HSE06 predicts that BNaSi (P6₃/mmc, hexagonal) has a theoretical band gap of 0.00 eV.
r²SCAN gives AlF₆Rb₃ (Fm3̄m, cubic) a theoretical band gap of 7.22 eV.
HSE06 predicts that Be₂MgO₃ (Pbcn, orthorhombic) has a theoretical band gap of 6.96 eV.
HSE06 predicts that Cs₃LaSb₂ (Ibam, orthorhombic) has a theoretical band gap of 1.52 eV.
GW (G₀W₀@HSE06) gives C₂SSr₂ (Cmme, orthorhombic) (start: HSE06) a theoretical band gap of 4.13 eV.
HSE06 predicts that KNaS2 (P63/mmc) has a theoretical band gap of 2.29 eV.
HSE06 gives LiLuO₂ (I4₁/amd, tetragonal) a theoretical band gap of 6.04 eV.
HSE06 gives rock-salt cesium bromide a theoretical band gap of 5.46 eV. When CsBr (CsCl type, Pm-3m) is measured, the band gap is 7.3 eV (mostly low-temperature values).
r²SCAN gives Mg₃MoN₄ (Cmcm, orthorhombic) a theoretical band gap of 3.18 eV.
HSE06 gives O₃Sc₂Sn₂Th₂ (I4/mmm, tetragonal) a theoretical band gap of 0.00 eV.
r²SCAN gives BReW₂ (Pnma, orthorhombic) a theoretical band gap of 0.00 eV.
r2SCAN+U gives FeIK₂O₆ (R3̄m, rhombohedral) a theoretical band gap of 1.35 eV.
r2SCAN+rVV10 gives AgCl₅Fe (P1̄, triclinic) a theoretical band gap of 0.74 eV.
r2SCAN+rVV10 predicts that AuBr₆CuNa₂ (P1, triclinic) has a theoretical band gap of 0.18 eV.
GW (G₀W₀@r2SCAN) gives olivine-type calcium orthogermanate (start: r²SCAN) a theoretical band gap of 6.47 eV.
r²SCAN predicts that Hf₂LaO₆Rb (Pmc2₁, orthorhombic) has a theoretical band gap of 4.34 eV.
r²SCAN gives Fe₂NaPd₆ (C2/m, monoclinic) a theoretical band gap of 0.00 eV.
r2SCAN+rVV10 gives cesium strontium fluoride (Pnma, orthorhombic) a theoretical band gap of 7.26 eV.
r2SCAN+rVV10 gives Br₃HgRb (P4/mmm, tetragonal) a theoretical band gap of 1.18 eV.
r²SCAN gives AgTe₃ (C2, monoclinic) a theoretical band gap of 0.00 eV. Measurements on AgTe3 (phase not stated) find a band gap of 0 eV (a metal, no gap).
r²SCAN predicts that H₂KO₄Os (C222₁, orthorhombic) has a theoretical band gap of 0.35 eV.
r2SCAN+rVV10 predicts that Cs₂HgO₄Sn (I4̄, tetragonal) has a theoretical band gap of 1.57 eV.
r²SCAN gives CeMn2Ni3 (Cmmm) a theoretical band gap of 0.00 eV.
r²SCAN predicts that CeGa₇Ni₂ (Cmcm, orthorhombic) has a theoretical band gap of 0.00 eV.